| Crystal | Space group | Case | Functional | Remark | Surface energy per unit area [J/m2] |
|---|---|---|---|---|---|
| Au-Ag-In compound Au$_3$AgIn | #156 | (11$\bar{2}$0) slab, 4.6 Å film | PBEsol | doubtful: it includes the strain energy of another functional's geometry | 0.8 |